Relaxed structures from a DFT study of the reaction Si-O + H2S → Si-SH + H-O of one molecule with one Si-O bond in phosphosilicate glass with one P to eight Si (modelled as Si32P4O74)

They can include metastable forms, forms that only their symmetry keeps from distorting, and reference structures, such as a clean host or a free molecule. Many lattices were held, and may come from another functional. Learned potentials proposed many of the starting structures, and made any amorphous part.

A cell of the film with the gas or its products, at a minimum along the reaction's path (2 H, 74 O, 4 P, 1 S and 32 Si atoms), relaxed in r2SCAN+rVV10:
113
Lattice="11.4814 -0.0971 -0.2241 -0.0976 11.6864 0.1578 -0.2229 0.1594 11.5289" pbc="T T T"
Si 5.292 1.14 -0.029
O 10.342 3.28 0.014
Si 3.552 8.348 0.077
O 8.972 8.307 0.072
Si 11.314 2.09 0.43
O 7.825 3.787 0.373
O 10.479 0.68 0.474
Si 9.317 4.404 0.548
O 4.387 7.185 0.877
O 8.329 10.881 0.868
O 2.354 0.283 0.983
P 5.942 7.193 1.014
O 3.224 9.552 1.067
O 1.311 4.644 1.194
O 6.509 8.533 1.15
O 0.266 8.411 1.304
O 5.506 1.121 1.572
H 2.194 6.401 1.702
P 9.482 11.579 1.682
Si 2.689 10.703 2.045
O 9.597 4.811 2.07
O 10.374 10.371 2.056
O 0.444 2.481 2.158
O 6.283 6.292 2.23
P 1.386 3.735 2.33
O 9.109 0.728 2.617
O 2.782 3.09 2.592
Si 0.068 9.393 2.562
O 5.243 4.03 2.9
S 2.705 6.855 2.856
O 1.411 10.215 2.889
Si 5.125 0.519 3.024
O 3.848 11.112 3.071
Si 6.159 5.227 3.475
H 1.594 6.524 3.517
Si 4.045 3.219 3.623
Si 9.228 4.897 3.636
O 11.083 8.419 3.563
O 0.949 4.355 3.7
O 7.641 4.725 3.828
O 6.28 11.474 3.872
O 4.574 1.736 3.955
O 9.672 6.328 4.227
O 10.051 3.74 4.413
Si 10.698 7.445 4.76
Si 0.144 3.669 4.95
O 3.566 4.032 4.934
O 5.489 5.77 4.86
O 0.637 2.134 5.028
O 8.072 9.954 5.187
Si 6.993 11.158 5.264
O 3.123 6.714 5.444
Si 4.078 5.429 5.618
O 0.536 6.857 5.592
O 7.665 0.837 5.733
O 10.042 8.335 5.917
O 10.235 0.862 6.095
O 1.841 8.987 6.061
Si 0.342 1.232 6.349
Si 1.911 7.386 6.267
O 5.91 10.608 6.347
O 1.054 11.543 6.345
O 0.514 4.366 6.36
Si 8.674 9.023 6.379
Si 8.825 1.358 6.708
O 3.537 10.923 6.689
O 7.646 7.835 6.798
O 8.726 2.953 6.877
Si 2.008 10.361 6.86
O 4.027 5.128 7.217
P 4.768 10.117 7.24
O 4.559 8.675 7.309
O 0.754 2.147 7.65
O 8.477 5.416 7.645
O 9.039 9.941 7.642
O 2.069 6.874 7.801
Si 0.574 3.76 7.878
Si 7.712 6.795 8.033
Si 9.019 3.963 8.109
O 8.741 0.702 8.201
O 10.631 3.978 8.39
Si 2.938 5.609 8.353
O 1.729 10.051 8.42
O 1.848 4.417 8.643
O 6.235 6.497 8.6
O 5.062 10.806 8.618
O 11.077 11.386 8.642
Si 9.489 11.05 8.711
O 8.555 7.513 9.197
O 8.191 3.432 9.4
Si 0.965 10.939 9.527
O 3.845 6.006 9.653
O 2.079 0.415 9.823
Si 5.45 5.881 9.858
O 5.782 4.318 10.002
O 10.904 7.604 10.232
Si 5.245 10.28 10.152
O 9.248 10.531 10.193
O 6.786 9.884 10.325
O 4.254 9.027 10.391
Si 7.002 3.393 10.498
Si 9.345 7.351 10.577
O 6.347 1.943 10.753
O 0.616 10.055 10.818
O 3.656 2.053 11.137
O 1.962 7.832 11.096
O 4.833 11.464 11.146
Si 2.204 1.32 11.156
O 0.865 2.242 11.168
O 9.193 5.869 11.153
O 6.097 6.578 11.226
Si 8.137 9.915 11.195
Si 0.511 8.517 11.296

A cell of the film with the gas or its products, at a minimum along the reaction's path (2 H, 74 O, 4 P, 1 S and 32 Si atoms), relaxed in r2SCAN+rVV10:
113
Lattice="11.4814 -0.0971 -0.2241 -0.0976 11.6864 0.1578 -0.2229 0.1594 11.5289" pbc="T T T"
O 10.515 3.611 -0.148
O 6.11 6.309 -0.02
O 8.961 8.368 0.077
Si 3.471 8.316 0.245
Si 11.312 2.31 0.336
O 7.914 3.475 0.329
O 10.225 1.073 0.402
Si 9.241 4.397 0.462
O 8.29 10.984 0.8
O 3.075 9.648 1.041
O 2.225 0.356 1.053
P 5.825 7.197 1.242
O 4.259 7.263 1.22
O 5.592 0.78 1.304
O 1.943 4.616 1.26
O 6.461 8.511 1.257
P 9.584 0.011 1.392
O 0.346 8.407 1.488
O 10.565 10.579 1.498
O 9.548 4.779 1.975
O 0.474 2.662 2.053
Si 2.597 10.772 2.098
P 1.632 3.703 2.346
O 6.193 6.368 2.504
Si -0.023 9.585 2.523
O 9.221 0.559 2.688
Si 5.276 0.346 2.828
O 2.821 2.765 2.788
O 5.134 4.07 2.914
O 1.312 10.36 2.986
O 3.818 11.181 3.043
Si 9.174 4.998 3.521
O 10.614 8.896 3.51
Si 6.14 5.142 3.589
H 3.932 7.262 3.603
Si 4.178 2.999 3.664
O 1.169 4.402 3.661
O 6.387 11.201 3.657
O 4.995 1.629 3.777
O 7.633 4.585 3.774
O 9.334 6.562 3.882
S 3.166 8.294 3.959
H 1.183 7.126 4.172
O 10.159 4.048 4.373
Si 10.497 7.563 4.419
O 0.388 6.829 4.668
Si 0.24 3.865 4.893
O 0.58 2.277 5.008
O 3.786 3.574 5.125
O 5.546 5.503 5.063
Si 7.016 10.996 5.112
O 8.099 9.81 5.186
O 3.033 6.125 5.479
O 7.626 0.699 5.594
Si 4.144 5.021 5.79
O 10.014 8.074 5.875
O 10.214 0.919 6.051
Si 2.842 7.674 6.108
O 5.787 10.459 6.1
O 1.703 8.933 6.155
Si 0.312 1.352 6.316
O 0.599 4.547 6.307
Si 8.73 8.899 6.379
O 1.027 11.638 6.368
Si 8.745 1.32 6.582
O 4.336 8.464 6.685
O 3.448 10.812 6.723
O 8.585 2.916 6.773
O 7.585 7.855 6.891
Si 1.845 10.35 6.879
P 4.674 9.913 6.964
O 4.138 4.892 7.407
O 0.722 2.289 7.606
O 9.217 9.867 7.563
O 8.234 5.37 7.688
O 2.513 7.032 7.661
Si 0.539 3.916 7.806
O 8.622 0.615 8.049
Si 8.913 3.932 8.006
Si 7.666 6.822 8.138
O 10.526 4.071 8.206
Si 3.001 5.656 8.358
O 1.616 10.057 8.443
O 5.128 10.097 8.413
O 1.741 4.631 8.632
Si 9.452 11.044 8.631
O 11.017 11.463 8.694
O 6.228 6.713 8.876
O 8.703 7.529 9.154
O 8.215 3.297 9.326
Si 0.832 10.863 9.59
O 3.837 5.955 9.742
O 1.969 0.282 9.947
O 5.907 4.365 10.016
Si 5.426 5.892 10.025
Si 5.188 10.041 10.055
O 9.128 10.57 10.108
Si 7.023 3.283 10.418
O 6.723 9.789 10.381
O 6.263 1.87 10.534
O 4.216 8.851 10.527
Si 9.258 7.321 10.644
O 10.864 7.3 10.57
O 4.7 11.425 10.681
O 0.396 9.86 10.766
O 3.61 1.966 11.103
O 0.844 2.291 11.091
O 8.733 5.89 11.14
Si 2.127 1.3 11.179
O 1.921 7.76 11.235
Si 8.103 9.958 11.179
Si 5.021 1.156 11.267
Si 0.456 8.39 11.445

A cell of the film after the reaction (2 H, 74 O, 4 P, 1 S and 32 Si atoms), relaxed in r2SCAN+rVV10:
113
Lattice="11.4814 -0.0971 -0.2241 -0.0976 11.6864 0.1578 -0.2229 0.1594 11.5289" pbc="T T T"
Si 5.214 1.043 0.013
O 8.988 8.343 0.048
Si 3.456 8.192 0.202
Si 11.227 2.235 0.27
O 7.857 3.489 0.31
O 10.13 1.019 0.371
Si 9.212 4.372 0.421
O 8.298 10.884 0.837
O 2.123 0.151 1.01
O 1.67 4.656 1.095
O 4.241 7.097 1.141
P 5.813 7.07 1.146
O 3.033 9.416 1.133
O 6.413 8.398 1.222
O 0.32 8.332 1.344
O 10.644 10.561 1.446
O 5.512 1.09 1.604
P 9.5 11.617 1.552
O 9.51 4.761 1.937
O 0.341 2.643 1.99
Si 2.548 10.614 2.086
P 1.458 3.744 2.205
O 6.213 6.163 2.33
Si -0.053 9.455 2.435
O 2.694 2.837 2.564
O 9.268 0.449 2.71
O 5.102 3.885 2.838
Si 5.083 0.42 3.02
O 1.323 10.095 3.006
O 3.768 11.077 2.997
O 10.483 8.763 3.339
O 1.037 4.44 3.532
Si 9.098 4.928 3.486
Si 6.083 5.002 3.475
Si 3.944 3.035 3.587
H 4.176 8.05 3.64
O 7.571 4.462 3.729
O 9.227 6.483 3.898
O 6.19 11.333 3.896
O 4.541 1.602 3.995
O 10.085 3.969 4.323
Si 10.395 7.511 4.361
O 0.245 6.738 4.589
S 4.818 8.49 4.734
Si 0.181 3.878 4.807
O 0.606 2.314 4.915
O 3.397 3.838 4.875
O 5.414 5.449 4.88
H 1.155 6.83 4.908
O 7.988 9.888 5.246
O 2.95 6.495 5.284
Si 6.961 11.122 5.273
O 7.712 0.84 5.538
Si 3.934 5.218 5.544
O 9.977 8.161 5.777
O 2.085 9.088 5.919
O 10.283 0.96 6.035
Si 0.374 1.399 6.232
O 0.528 4.573 6.225
Si 3.269 7.936 6.207
O 1.078 11.688 6.215
Si 8.689 8.93 6.354
Si 8.821 1.371 6.566
O 5.947 10.794 6.565
Si 1.979 10.47 6.74
O 8.65 2.956 6.774
O 7.6 7.819 6.836
O 3.515 11.148 6.794
O 4 4.981 7.149
O 4.404 8.879 7.334
P 4.718 10.352 7.343
O 0.807 2.333 7.519
O 2.703 7.176 7.617
O 9.214 9.846 7.567
Si 0.538 3.95 7.734
O 8.307 5.366 7.724
O 8.668 0.624 8.009
Si 8.943 3.916 8.046
Si 7.662 6.803 8.089
O 10.561 4.032 8.232
Si 3.006 5.72 8.242
O 1.599 10.062 8.25
O 1.704 4.762 8.515
Si 9.47 11.041 8.609
O 6.195 6.615 8.739
O 11.038 11.454 8.663
O 4.951 10.781 8.799
O 8.606 7.563 9.151
O 8.187 3.23 9.32
Si 0.87 10.811 9.472
O 3.84 5.878 9.639
O 2.028 0.192 9.896
O 5.873 4.275 9.926
Si 5.425 5.813 9.91
O 9.123 10.587 10.093
Si 5.165 10.155 10.314
Si 6.985 3.223 10.412
O 10.844 7.251 10.427
O 6.713 9.783 10.388
O 4.198 8.883 10.535
Si 9.244 7.297 10.593
O 0.451 9.764 10.611
O 6.198 1.829 10.664
O 0.782 2.141 11.075
O 8.735 5.863 11.089
O 1.925 7.657 11.122
Si 2.083 1.169 11.181
O 3.544 1.888 11.204
Si 8.118 9.928 11.155
O 10.218 3.699 11.303
Si 0.462 8.305 11.311
O 4.762 11.323 11.322
O 5.894 6.427 11.365

A cell of the film with the gas or its products, at a minimum along the reaction's path (2 H, 74 O, 4 P, 1 S and 32 Si atoms), relaxed in r2SCAN+rVV10:
113
Lattice="12.1253 0.0608 -0.2685 0.059 11.2453 0.1404 -0.2671 0.1407 11.6367" pbc="T T T"
O 9.945 8.418 -0.101
O 11.001 3.43 0.101
O 3.075 10.466 0.1
Si 10.933 7.189 0.182
O 2.289 3.658 0.279
O 5.046 8.811 0.261
Si 6.486 8.085 0.379
Si 9.095 9.723 0.376
O 7.186 1.966 0.551
O 7.603 9.199 0.729
O 5.41 0.078 0.753
Si 3.581 2.94 0.909
Si 4.396 10.122 0.944
O 0.894 0.252 1.171
O 6.35 6.932 1.484
O 9.706 10.371 1.703
O 3.019 1.699 1.769
O 11.047 6.865 1.772
O 4.332 3.996 1.871
Si 7.648 2.306 2.081
O 8.479 3.702 2.218
Si 1.598 1.144 2.323
O 4.086 9.842 2.49
O 8.586 1.181 2.741
O 0.613 2.334 2.765
O 6.287 2.576 2.951
O 1.663 6.836 2.993
Si 6.006 6.798 3.055
Si 9.247 10.932 3.147
Si 5.288 3.836 3.154
P 10.483 7 3.213
O 9.395 5.905 3.315
O 6.079 5.228 3.389
Si 9.247 4.286 3.508
O 4.581 7.467 3.503
O 1.957 0.245 3.571
O 10.735 3.714 3.593
O 10.026 8.312 3.617
O 7.161 7.594 3.848
O 8.005 10.158 3.815
Si 4.299 9.04 3.869
Si 0.134 3.207 4.01
O 1.105 4.543 3.99
P 1.089 6.09 4.091
O 11.677 6.473 4.13
O 10.548 10.954 4.102
O 4.388 3.598 4.475
Si 7.182 9.035 4.589
O 5.63 9.543 4.671
O 3.027 9.393 4.804
O 8.447 4.017 4.888
Si 2.239 10.797 5.129
O 0.289 2.388 5.378
O 1.768 6.431 5.486
Si 11.269 10.698 5.525
O 0.754 10.513 5.692
O 3.082 0.604 5.86
Si 4.678 3.983 6.013
O 7.787 8.769 6.055
O 6.183 4.492 6.221
O 10.815 0.763 6.259
Si 7.794 4.582 6.263
O 8.273 6.119 6.44
O 10.786 9.393 6.361
Si 11.73 2.069 6.524
O 3.722 5.247 6.457
P 2.199 5.494 6.71
O 1.357 4.318 6.824
O 4.324 2.714 6.905
H 4.205 9.481 7.027
Si 3.918 1.169 7.121
Si 8.02 7.571 7.108
O 10.761 3.193 7.16
O 5.274 0.332 7.406
O 8.245 3.665 7.526
S 2.988 9.309 7.561
O 0.695 1.575 7.877
O 2.167 6.48 7.892
Si 10.5 9.068 7.918
O 6.678 7.438 7.989
O 9.283 8.003 8.018
Si 9.587 3.163 8.269
O 3.123 1.134 8.532
O 7.716 11.161 8.464
O 11.763 8.404 8.684
H 3.34 9.878 8.721
O 10.2 10.443 8.704
Si 6.158 11.135 8.864
O 9.431 1.729 8.999
Si 1.765 1.843 9.029
Si 9.017 0.17 9.16
O 4.412 7.239 9.206
Si 5.836 7.986 9.233
O 5.719 9.612 9.226
O 1.97 3.411 9.315
Si 2.849 6.951 9.317
O 9.947 4.279 9.402
O 5.886 0.917 9.969
O 2.027 8.174 9.96
O 2.617 5.707 10.308
Si 0.501 8.543 10.303
O 1.295 1.205 10.422
O 0.077 4.89 10.438
Si 1.651 4.444 10.499
O 6.587 7.552 10.597
P 10.76 4.583 10.696
O 0.4 10.054 10.838
O 8.818 10.982 10.844
O 10.134 5.973 11.092
O 4.376 2.537 11.435
Si 5.601 1.458 11.469
O -0.003 7.58 11.503
Si 1.311 11.178 11.537

A cell of the film with the gas or its products, at a minimum along the reaction's path (2 H, 74 O, 4 P, 1 S and 32 Si atoms), relaxed in r2SCAN+rVV10:
113
Lattice="12.1253 0.0608 -0.2685 0.059 11.2453 0.1404 -0.2671 0.1407 11.6367" pbc="T T T"
O 9.984 8.388 0.021
Si 10.957 7.122 0.123
O 10.611 3.501 0.247
O 2.247 3.879 0.219
Si 6.385 8.175 0.199
O 3.063 10.564 0.152
O 4.963 8.879 0.402
Si 9.089 9.685 0.433
O 5.455 0.245 0.589
O 7.57 9.182 0.619
O 7.167 2.169 0.672
Si 3.481 3.114 0.908
Si 4.441 10.304 0.927
O 6.357 6.893 1.2
O 0.895 0.199 1.298
O 2.885 1.872 1.749
O 11.032 6.604 1.675
O 9.557 10.383 1.786
O 4.257 4.139 1.875
Si 7.616 2.379 2.209
O 8.54 3.709 2.288
Si 1.579 1.171 2.403
O 4.202 10.153 2.518
O 1.709 6.601 2.719
Si 6.038 6.884 2.794
O 8.45 1.166 2.873
O 0.49 2.25 2.885
O 6.232 2.707 3.028
Si 5.235 3.979 3.14
P 10.562 6.917 3.132
O 4.635 7.617 3.215
Si 9.222 10.957 3.247
O 6.07 5.356 3.305
O 10.177 8.282 3.416
O 9.455 5.879 3.456
O 7.221 7.699 3.54
Si 9.27 4.255 3.603
O 2.089 0.388 3.692
O 10.752 3.697 3.793
Si 4.371 9.136 3.762
P 1.182 6.006 3.926
O 1.17 4.458 4.022
O 11.801 6.449 4.018
Si 0.146 3.172 4.141
O 8.169 10.123 4.133
O 10.618 11 4.072
O 4.281 3.783 4.428
Si 7.21 8.934 4.585
O 5.695 9.532 4.627
O 3.064 9.341 4.704
O 8.353 3.817 4.86
Si 2.269 10.699 5.123
O 1.952 6.49 5.227
O 0.371 2.429 5.547
Si 11.297 10.638 5.495
O 0.78 10.371 5.649
Si 4.527 3.986 6
O 3.084 0.251 6.093
O 7.605 8.376 6.053
O 10.872 0.686 6.267
O 6.087 4.288 6.256
Si 7.705 4.324 6.251
O 10.75 9.327 6.288
O 8.336 5.808 6.385
O 3.696 5.305 6.519
Si 11.718 2.013 6.617
P 2.2 5.756 6.619
O 3.894 2.724 6.744
O 1.207 4.742 6.929
Si 8.034 7.218 7.097
Si 3.83 1.173 7.173
H 5.802 9.53 7.166
O 10.717 3.109 7.262
O 5.357 0.727 7.463
O 8.13 3.36 7.477
S 4.703 8.833 7.489
O 2.274 6.96 7.604
Si 10.452 8.94 7.834
O 9.339 7.76 7.882
O 0.659 1.494 7.981
O 6.814 6.827 8.095
Si 9.471 3.001 8.293
O 3.092 1.068 8.616
O 11.768 8.442 8.646
O 9.97 10.255 8.612
O 7.516 11.05 8.704
Si 5.99 0.377 8.915
Si 5.614 7.536 8.903
O 9.408 1.55 8.974
Si 1.74 1.785 9.115
Si 2.678 6.975 9.206
O 1.982 3.359 9.309
O 4.268 6.715 9.321
H 4.485 10.064 9.347
Si 8.985 11.273 9.341
O 9.606 4.129 9.466
O 2.086 8.344 9.832
O 5.137 10.562 9.866
O 6.121 1.615 9.952
O 1.922 5.829 9.983
O 6.332 7.917 10.293
Si 0.525 8.589 10.258
O -0.2 4.44 10.367
Si 1.416 4.387 10.4
O 1.222 1.253 10.539
P 10.485 4.481 10.709
O 10.102 5.997 10.911
O 0.392 10.066 10.886
O 8.939 10.94 10.913
O 0.011 7.557 11.413
Si 5.621 1.756 11.488
O 4.312 2.723 11.475
Si 1.281 11.193 11.625

A cell of the film after the reaction (2 H, 74 O, 4 P, 1 S and 32 Si atoms), relaxed in r2SCAN+rVV10:
113
Lattice="12.1253 0.0608 -0.2685 0.059 11.2453 0.1404 -0.2671 0.1407 11.6367" pbc="T T T"
O 9.984 8.377 0.043
Si 10.963 7.114 0.139
O 3.089 10.567 0.086
O 10.639 3.485 0.24
O 2.258 3.901 0.223
Si 6.401 8.178 0.21
O 4.975 8.883 0.405
Si 9.1 9.679 0.462
O 5.443 0.232 0.568
O 7.176 2.146 0.667
O 7.578 9.183 0.661
Si 3.481 3.128 0.922
Si 4.432 10.295 0.932
O 6.35 6.887 1.2
O 0.937 0.171 1.304
O 11.032 6.591 1.689
O 2.885 1.88 1.758
O 9.579 10.38 1.81
O 4.251 4.152 1.894
Si 7.619 2.375 2.205
O 8.533 3.712 2.288
Si 1.589 1.162 2.413
O 4.148 10.151 2.51
O 1.701 6.589 2.727
Si 6.032 6.887 2.795
O 8.456 1.168 2.877
O 0.482 2.23 2.881
O 6.231 2.706 3.015
P 10.562 6.911 3.145
Si 5.237 3.979 3.15
O 4.624 7.619 3.211
O 6.063 5.361 3.32
Si 9.226 10.959 3.266
O 10.188 8.279 3.429
O 9.447 5.88 3.468
O 7.212 7.712 3.529
Si 9.262 4.256 3.606
O 2.091 0.386 3.71
O 10.743 3.692 3.78
Si 4.359 9.139 3.756
P 1.176 5.99 3.933
O 1.166 4.441 4.021
O 11.796 6.431 4.032
Si 0.134 3.159 4.133
O 8.164 10.127 4.14
O 10.612 11.006 4.106
O 4.291 3.762 4.44
Si 7.2 8.94 4.588
O 5.686 9.541 4.601
O 3.071 9.34 4.726
O 8.35 3.823 4.868
Si 2.267 10.697 5.143
O 1.947 6.473 5.233
O 0.353 2.417 5.539
Si 11.297 10.622 5.522
O 0.779 10.351 5.659
Si 4.525 3.977 6.013
O 7.598 8.351 6.035
O 3.069 0.263 6.114
O 10.897 0.665 6.31
O 6.086 4.261 6.274
Si 7.705 4.315 6.268
O 10.74 9.313 6.309
O 8.321 5.8 6.423
O 3.713 5.317 6.511
Si 11.733 2.005 6.626
P 2.208 5.748 6.629
H 4.698 8 6.65
O 3.848 2.739 6.763
O 1.232 4.718 6.942
Si 7.994 7.22 7.113
Si 3.835 1.183 7.179
O 10.73 3.089 7.284
O 5.376 0.792 7.451
O 8.14 3.342 7.483
O 2.286 6.956 7.601
S 4.787 8.991 7.561
O 9.293 7.771 7.909
Si 10.427 8.929 7.855
O 0.714 1.515 7.964
O 6.749 6.83 8.08
Si 9.477 2.989 8.306
O 3.12 1.048 8.648
O 9.969 10.255 8.632
O 11.74 8.418 8.667
O 7.507 11.016 8.755
Si 5.984 0.364 8.889
Si 5.603 7.596 8.928
O 9.392 1.543 8.998
Si 1.763 1.795 9.126
Si 2.707 7.005 9.201
O 2.024 3.362 9.329
O 4.289 6.723 9.369
Si 8.98 11.263 9.37
O 9.624 4.127 9.467
O 5.131 10.46 9.739
O 2.077 8.357 9.829
H 4.175 10.622 9.763
O 6.071 1.597 9.943
O 1.937 5.849 9.967
O 6.368 7.951 10.302
Si 0.517 8.579 10.262
O -0.179 4.443 10.359
Si 1.441 4.409 10.398
O 1.217 1.253 10.537
P 10.508 4.476 10.707
O 10.12 5.989 10.92
O 0.389 10.064 10.885
O 8.953 10.935 10.944
O 0.018 7.558 11.434
Si 5.617 1.753 11.489
O 4.317 2.729 11.499
Si 1.286 11.186 11.613

A cell of the film with the gas or its products, at a minimum along the reaction's path (2 H, 74 O, 4 P, 1 S and 32 Si atoms), relaxed in r2SCAN+rVV10:
113
Lattice="12.1253 0.0608 -0.2685 0.059 11.2453 0.1404 -0.2671 0.1407 11.6367" pbc="T T T"
O 11.188 3.413 0.026
O 2.398 4.055 0.02
Si 11.003 7.243 0.052
Si 9.091 9.631 0.246
O 3.049 10.471 0.169
Si 6.415 7.993 0.352
O 5.011 8.786 0.388
O 7.058 2.138 0.463
O 7.623 9.04 0.577
O 5.395 0.119 0.697
Si 3.422 3.108 0.814
Si 4.397 10.149 0.98
O 0.851 0.108 1.3
O 6.341 6.847 1.474
O 2.625 1.983 1.636
O 9.73 10.179 1.607
O 11.066 7.176 1.672
O 4.242 4.002 1.876
Si 7.585 2.3 1.998
O 8.503 3.616 2.26
O 8.467 1.034 2.426
Si 1.473 1.142 2.382
O 1.664 6.414 2.495
O 4.117 9.938 2.544
O 6.233 2.559 2.895
O 0.291 2.052 2.982
Si 5.943 6.741 3.035
Si 9.158 10.84 2.972
Si 5.199 3.785 3.147
O 9.546 5.825 3.055
P 10.55 7.002 3.121
O 5.957 5.184 3.411
O 4.535 7.48 3.426
Si 9.221 4.292 3.532
O 7.915 9.999 3.548
O 2.198 0.394 3.599
P 1.158 5.891 3.744
O 10.035 8.19 3.768
O 10.64 3.627 3.884
O 1.072 4.349 3.872
O 11.819 6.427 3.892
O 7.108 7.473 3.875
Si 4.293 9.037 3.869
O 10.394 10.938 3.996
Si 0.042 3.1 4.165
O 4.321 3.488 4.475
Si 7.178 8.963 4.506
O 5.635 9.487 4.676
O 2.994 9.34 4.792
H 6.324 0.621 4.851
O 8.302 4.253 4.85
O 2.013 6.358 4.992
Si 2.194 10.737 5.065
S 7.327 1.328 5.393
O 0.651 10.458 5.423
Si 11.179 10.698 5.378
O 0.413 2.479 5.603
O 7.874 8.828 5.944
Si 4.54 3.865 6.032
O 2.887 0.314 6.095
O 10.794 0.784 6.106
O 6.026 4.429 6.291
Si 7.633 4.639 6.275
O 10.729 9.44 6.283
H 7.474 0.465 6.409
O 3.544 5.106 6.464
P 2.124 5.752 6.467
O 8.036 6.182 6.522
Si 11.69 2.018 6.615
O 1.002 4.907 6.84
O 4.116 2.58 6.886
Si 7.973 7.686 7.081
Si 3.771 1.037 7.22
O 10.718 3.142 7.241
O 2.292 7.051 7.316
O 5.136 0.223 7.466
O 8.2 3.731 7.494
Si 10.441 9.147 7.838
O 0.529 1.4 8.04
O 6.652 7.802 7.969
O 9.272 8.039 7.967
Si 9.491 3.192 8.284
O 7.586 11.119 8.495
O 3.001 1.009 8.644
O 11.72 8.53 8.593
O 10.102 10.529 8.602
Si 2.749 7.196 8.897
O 4.301 7.49 8.866
Si 6.036 11.17 8.945
O 9.251 1.758 8.988
Si 8.91 0.188 9.137
Si 1.66 1.759 9.122
O 1.879 3.347 9.175
Si 5.722 8.125 9.21
O 9.83 4.277 9.455
O 5.604 9.718 9.495
O 2.423 5.822 9.639
O 2.01 8.399 9.656
O 5.804 1.079 9.925
Si 1.608 4.561 10.185
O 0.015 4.929 10.208
Si 0.504 8.655 10.171
O 6.314 7.432 10.546
O 1.257 1.283 10.603
P 10.795 4.583 10.642
O 0.381 10.118 10.821
O 8.761 10.987 10.819
O 10.202 5.95 11.146
O 0.064 7.6 11.327
O 9.721 8.559 11.267
Si 5.49 1.555 11.437
O 4.21 2.556 11.422
Si 1.283 11.179 11.627

A cell of the film with the gas or its products, at a minimum along the reaction's path (2 H, 74 O, 4 P, 1 S and 32 Si atoms), relaxed in r2SCAN+rVV10:
113
Lattice="12.1253 0.0608 -0.2685 0.059 11.2453 0.1404 -0.2671 0.1407 11.6367" pbc="T T T"
O 10.911 3.605 -0.134
Si 5.727 1.153 0.02
O 4.605 2.329 -0.014
O 3.087 10.363 0.073
O 2.479 3.951 0.23
O 5.045 8.697 0.198
Si 9.016 9.705 0.173
Si 6.447 7.893 0.295
O 7.613 8.986 0.49
O 7.106 1.784 0.619
Si 3.549 3.029 1.009
Si 4.346 9.931 0.962
O 5.353 11.188 1.147
O 1.01 0.249 1.169
O 11.152 6.806 1.363
O 6.435 6.887 1.525
O 9.524 10.421 1.514
O 2.902 1.842 1.891
Si 7.565 2.197 2.131
O 4.288 4.007 2.055
O 8.464 3.548 2.193
Si 1.624 1.032 2.45
O 3.907 9.457 2.422
O 1.773 6.661 2.688
O 8.448 1.064 2.828
P 10.553 6.948 2.792
O 9.467 5.848 2.883
O 0.527 2.074 2.981
O 6.213 2.472 3.011
Si 9.163 10.833 3.034
Si 6.149 6.626 3.072
O 10.102 8.274 3.164
Si 5.313 3.793 3.272
O 6.308 5.057 3.289
Si 9.289 4.285 3.358
O 10.762 3.689 3.542
O 4.674 7.161 3.52
O 2.081 0.07 3.666
O 11.71 6.422 3.74
P 1.132 6.026 3.818
Si 4.291 8.718 3.794
O 8.034 9.947 3.754
O 1.154 4.473 3.859
O 7.259 7.4 3.951
O 10.482 10.94 3.954
Si 0.145 3.18 4.066
O 5.619 9.377 4.471
Si 7.17 8.893 4.567
O 4.526 3.797 4.692
O 8.556 4.232 4.795
O 3.045 8.966 4.771
Si 2.067 10.231 5.011
O 0.558 9.682 5.106
O 1.68 6.524 5.214
Si 11.276 10.421 5.248
O 0.355 2.613 5.544
S 5.023 1.159 5.606
H 5.753 11.241 5.804
O 6.363 5.123 6.008
O 11.521 0.431 6.072
Si 4.867 4.546 6.097
Si 7.948 4.877 6.143
O 7.599 8.795 6.118
O 3.828 5.814 6.221
O 10.455 9.378 6.174
O 8.64 6.318 6.413
O 2.508 10.884 6.439
Si 11.774 1.945 6.525
P 2.291 5.843 6.512
O 1.659 4.579 6.84
O 10.388 2.691 6.882
Si 3.676 0.389 7.044
Si 8.048 7.631 7.151
O 4.64 3.709 7.447
O 8.19 3.889 7.411
H 5.168 2.917 7.604
O 2.146 6.983 7.559
Si 10.298 9.352 7.784
O 6.768 7.172 8.018
O 3.069 1.447 8.09
O 0.506 1.889 8.147
Si 9.456 3.163 8.107
O 9.158 8.261 8.138
O 4.672 10.678 8.101
O 7.23 0.198 8.258
O 9.868 10.805 8.343
O 11.672 8.882 8.476
O 4.346 7.571 8.861
Si 8.667 0.348 9.019
O 9.03 1.924 9.045
Si 1.869 2.041 8.979
O 10.232 4.273 9.023
Si 2.792 7.273 9.05
Si 5.937 10.865 9.088
Si 5.897 7.787 9.212
O 2.212 3.564 9.322
O 6.27 9.341 9.483
O 2.013 8.57 9.585
O 2.561 6.028 10.043
Si 0.497 8.878 10.04
O 5.576 0.638 10.177
O 0.203 4.953 10.333
O 1.672 1.317 10.419
Si 1.806 4.654 10.412
P 10.837 4.679 10.405
O 10.205 6.114 10.622
O 6.309 7.098 10.616
O 8.614 10.965 10.648
O 0.391 10.336 10.707
O 0.056 7.765 11.136
O 9.754 8.671 11.303
Si 10.741 7.42 11.446
Si 1.428 11.286 11.494
